{"compound": "amorphous InGaZnO4 of low density (5.24 g/cm³)", "system": "O atom (bonded to 1 In and 2 Ga; 2.97 Å from the defect) at an O vacancy (charge +2; the missing O was bonded to 2 Ga and 1 Zn; nearest metals Zn at 1.7 Å, Ga at 2.6 Å, Ga at 2.8 Å, Ga at 3.6 Å and Ga at 3.7 Å)", "method": "r²SCAN", "remark": "not checked against measurements; a learned potential made the glass; includes a lasting rearrangement of the glass; without the cell's charged background, about 0.2 eV higher per unit of positive charge; with the core hole its sign may differ", "initial-state contribution to the O 1s binding energy shift from the average over O atoms in the defect-free film [eV]": 0.57, "change in the atom's initial-state O 1s binding energy on introducing the defect [eV]": 0.28}